Simulation summary

Compound & Space group & System & Method & Result \\
\hline
In$_4$Sb$_2$Se$_9$ & P$\bar{3}$c1, #165 & - & AMSET without the carriers' screening of phonons (r2SCAN's bands fitted to HSE06's, with spin-orbit coupling) & μ$_n$ at 300 K from AMSET 253 cm2/V·s; peak n-type thermoelectric power factor S²σ at 300 K from AMSET 3.2 μW/(cm K²); n-type Seebeck coefficient S (10¹⁹ cm⁻³, 300 K, AMSET) -99 μV/K; ZT at optimal n-type doping (T = 300 K, assumed κ$_L$) 0.09; AMSET-calculated n-type mobility at 300 K along the axis with the second-highest mobility 257 cm2/V·s; intrinsic electron–polar-phonon scattering rate at 300 K 41.9 per ps \\
hexagonal Li2O2 & P63/mmc & - & AMSET without the carriers' screening of phonons (r2SCAN's bands fitted to HSE06's, with spin-orbit coupling) & μ$_n$ at 300 K from AMSET 26 cm2/V·s; peak n-type thermoelectric power factor S²σ at 300 K from AMSET 2.0 μW/(cm K²); n-type Seebeck coefficient S (10¹⁹ cm⁻³, 300 K, AMSET) -281 μV/K; ZT at optimal n-type doping (T = 300 K, assumed κ$_L$) 0.06; AMSET-calculated n-type mobility at 300 K along the axis with the second-highest mobility 9 cm2/V·s; intrinsic electron–polar-phonon scattering rate at 300 K 68.5 per ps \\
AgAlHg$_2$Te$_4$ & I$\bar{4}$2m, #121 & temperature: 300, bands: hse06, carriers: electrons, doping: 19 & AMSET (r2SCAN's bands fitted to HSE06's, without spin-orbit coupling) & μ$_n$ at 300 K from AMSET 622 cm2/V·s; AMSET-calculated n-type mobility at 300 K along the axis with the second-highest mobility 629 cm2/V·s; relative contribution of polar optical phonons to electron scattering in the pure crystal at 300 K 98 %; intrinsic electron–polar-phonon scattering rate at 300 K 33.1 per ps; electron mobility at n = 10¹⁹ cm⁻³ and 300 K (AMSET) 883 cm2/V·s; n-type electrical conductivity from AMSET at a carrier density of 10¹⁹ cm⁻³ and T = 300 K 1415 S/cm \\
Bi$_2$In$_4$Se$_9$ & P$\bar{3}$c1, #165 & - & AMSET without the carriers' screening of phonons (r2SCAN's bands fitted to HSE06's, with spin-orbit coupling) & μ$_n$ at 300 K from AMSET 179 cm2/V·s; peak n-type thermoelectric power factor S²σ at 300 K from AMSET 3.0 μW/(cm K²); n-type Seebeck coefficient S (10¹⁹ cm⁻³, 300 K, AMSET) -118 μV/K; ZT at optimal n-type doping (T = 300 K, assumed κ$_L$) 0.08; AMSET-calculated n-type mobility at 300 K along the axis with the second-highest mobility 209 cm2/V·s; intrinsic electron–polar-phonon scattering rate at 300 K 46.4 per ps \\
Ag$_2$HgS$_3$SeSi & Cm, #8 & temperature: 300, carriers: electrons, doping: 19 & AMSET, without screening, in r2SCAN with spin-orbit coupling & μ$_n$ at 300 K from AMSET 117 cm2/V·s; n-type Seebeck coefficient S (10¹⁹ cm⁻³, 300 K, AMSET) -113 μV/K; peak n-type thermoelectric power factor S²σ at 300 K from AMSET 1.9 μW/(cm K²) \\
orthorhombic GeS & Pnma, #62 & - & AMSET without the carriers' screening of phonons (r2SCAN's bands fitted to HSE06's, with spin-orbit coupling) & μ$_n$ at 300 K from AMSET 73 cm2/V·s; peak n-type thermoelectric power factor S²σ at 300 K from AMSET 25.2 μW/(cm K²); n-type Seebeck coefficient S (10¹⁹ cm⁻³, 300 K, AMSET) -360 μV/K; ZT at optimal n-type doping (T = 300 K, assumed κ$_L$) 0.52; AMSET-calculated n-type mobility at 300 K along the axis with the second-highest mobility 72 cm2/V·s; intrinsic electron–polar-phonon scattering rate at 300 K 42.1 per ps \\
LaNa$_3$O$_3$ & Pm$\bar{3}$m, #221 & temperature: 300, carriers: electrons, doping: 19 & AMSET in r2SCAN with spin-orbit coupling & μ$_n$ at 300 K from AMSET 61 cm2/V·s; n-type Seebeck coefficient S (10¹⁹ cm⁻³, 300 K, AMSET) -157 μV/K; peak n-type thermoelectric power factor S²σ at 300 K from AMSET 3.2 μW/(cm K²) \\
orthorhombic GeMgN$_2$ & Pna2$_1$, #33 & - & AMSET without the carriers' screening of phonons (r2SCAN's bands fitted to HSE06's, with spin-orbit coupling) & μ$_n$ at 300 K from AMSET 634 cm2/V·s; peak n-type thermoelectric power factor S²σ at 300 K from AMSET 4.5 μW/(cm K²); n-type Seebeck coefficient S (10¹⁹ cm⁻³, 300 K, AMSET) -118 μV/K; ZT at optimal n-type doping (T = 300 K, assumed κ$_L$) 0.13; AMSET-calculated n-type mobility at 300 K along the axis with the second-highest mobility 627 cm2/V·s; intrinsic electron–polar-phonon scattering rate at 300 K 6.3 per ps \\